First-principles data

* C30H34O2 in P-1, #2: r2SCAN+rVV10 elastic constant C45 0.2 GPa, elastic constant C46 -0.8 GPa, elastic constant C56 -2.2 GPa
* LiAgTc2O8 in P-3m1, #164: r2SCAN meta-GGA E_f -1.48 eV atom⁻¹
* FeIr3Al2 in P4/mmm, #123: r2SCAN meta-GGA worst-axis resistivity scaling figure of merit ρ0 × λ 53.0 ×10⁻¹⁶ Ω m², spin polarization of the current 19 %
* CuAsS2 in Pnma, #62: r2SCAN+rVV10 elastic constant C11 118 GPa, elastic constant C12 19.1 GPa, elastic constant C13 14.9 GPa, elastic constant C22 109 GPa, elastic constant C23 35.6 GPa, elastic constant C33 61.3 GPa
* LiTl3S2 in C2/m: r2SCAN+rVV10 first-neighbor distance r(Li–S) 2.44 Å, first-neighbor distance r(Tl–S) 2.87 Å
* VTc2Se4 in P1, #1: r2SCAN meta-GGA V 3d PDOS per atom integrated over occupied states 3.9, centre of gravity of the occupied V 3d states with respect to the Fermi energy -2.24 eV, Tc 4d PDOS per atom integrated over occupied states 5.9, centre of gravity of the occupied Tc 4d states with respect to the Fermi energy -2.98 eV, Se 4p PDOS per atom integrated over occupied states 4.4, centre of gravity of the occupied Se 4p states with respect to the Fermi energy -3.45 eV
* beta-Mn-type Pd3Ag2S: r2SCAN meta-GGA elastic constant C11 146 GPa, elastic constant C12 113 GPa, elastic constant C44 29.5 GPa
* MnGaTeO6 in C2/c, #15: r2SCAN+U first-neighbor distance r(Te–O) 1.90 Å, first-neighbor distance r(Ga–O) 1.91 Å, first-neighbor distance r(Mn–O) 1.97 Å
* C10H17ON in P1: r2SCAN+rVV10 magnitude of CQ(N) 3.57 MHz, position of the highest-frequency peak in the nitrogen NQR spectrum 2.70 MHz
* C6H8FNO2 in P41, #76: r2SCAN+rVV10 C 2p PDOS per atom integrated over occupied states 2.6, occupied C 2p band centre relative to the VBM -5.14 eV, H 1s PDOS per atom integrated over occupied states 0.7, occupied H 1s band centre relative to the VBM -5.51 eV, O 2p PDOS per atom integrated over occupied states 4.5, occupied O 2p band centre relative to the VBM -3.50 eV
* RbIr(PO4)2 in R-3: r2SCAN meta-GGA plasma energy 0.97 eV, rms electron group velocity at EF 1.61 ×10⁵ m/s, figure of merit ρ0λ 88.0 ×10⁻¹⁶ Ω m², min. plasma freq. 0.08 eV, maximum plasma frequency 1.18 eV, resistivity × MFP along the best axis 58.9 ×10⁻¹⁶ Ω m²
* CuTi2O5 in C2/c, #15: r2SCAN+U maximum integrated spin magnetization within an atomic sphere 0.71 μB, mean spin splitting ⟨ΔEs⟩ of the filled bands (topmost 1 eV) 0.052 eV, mean spin splitting ⟨ΔEs⟩ of the empty bands (lowest 1 eV) 0.031 eV, total energy of the lowest non-AM ordering minus that of the lowest AM ordering 0.0 meV per magnetic atom
* K2AgPu3O12 in C2/m, #12: r2SCAN meta-GGA ΔE to next VB (same spin) 0.01 eV
* CsLiAs in C2/m, #12: r2SCAN+rVV10 effective electron mass at 10° to the [101] direction 0.29 m₀, effective electron mass at 4° to the [10−1] direction 0.41 m₀, electron effective mass along [010] 0.52 m₀
* Rb2U3HfO12 in R-3m, #166: r2SCAN shifted to the HSE06 gap+SOC direct absorption onset at α = 1 μm⁻¹ 3.55 eV, theoretical absorption onset relative to the band gap 0.27 eV, direct absorption onset at α = 10 μm⁻¹ 4.33 eV, α at 589 nm (direct transitions only) 0.00 per μm, limiting efficiency of a 0.5-micrometre-thick solar cell based on the direct absorption spectrum 1.1 %
* ZnInCrSe4 in Imma, #74: r2SCAN meta-GGA rate of change of the band gap with pressure 4.6 meV/GPa, theoretical V(dE_g/dV) -0.32 eV, theoretical derivative of the smallest direct gap with respect to ln V -1.39 eV, log-log slope of magnetic moment versus volume 0.47, bulk modulus B 69.5 GPa
* NpH2Br6 in Pnnm, #58: r2SCAN+rVV10 shifted to the HSE06 gap direct absorption onset at α = 1 μm⁻¹ 2.82 eV, theoretical absorption onset relative to the band gap 0.04 eV, direct absorption onset at α = 10 μm⁻¹ 3.83 eV, α at 589 nm (direct transitions only) 0.00 per μm, limiting efficiency of a 0.5-micrometre-thick solar cell based on the direct absorption spectrum 4.1 %
* KNa2CuBr4 in Cmcm: r2SCAN+rVV10 a-axis hole effective mass 1.1 m₀, hole effective mass along c 19 m₀
* C14H16O3 in P21/m: r2SCAN+rVV10 effective mass of electrons 12.00 m₀
* TlFe2S3 in P21/m, #11: r2SCAN meta-GGA average Bader volume per Tl atom 31.5 Å3, average Bader volume per Fe atom 11.4 Å3, average Bader volume per S atom 28.0 Å3
* Sr3FeTc2O9 in P-3m1, #164: r2SCAN+U Fe 3d PDOS per atom integrated over occupied states 5.7, centre of gravity of the occupied Fe 3d states with respect to the Fermi energy -6.68 eV, Tc 4d PDOS per atom integrated over occupied states 4.7, centre of gravity of the occupied Tc 4d states with respect to the Fermi energy -4.39 eV, O 2p PDOS per atom integrated over occupied states 5.1, centre of gravity of the occupied O 2p states with respect to the Fermi energy -4.10 eV
* La2Ni2GeAs in P-6m2, #187: r2SCAN meta-GGA first-neighbor distance r(Ni–As) 2.40 Å, first-neighbor distance r(Ni–Ge) 2.40 Å, first-neighbor distance r(La–Ni) 3.19 Å
* CoIrSe6 in P-1, #2: r2SCAN meta-GGA DOS at EF with SOC 0.07 per eV per atom
* half-Heusler HfCoBi: HSE06 hybrid DFT theoretical E_gap 1.22 eV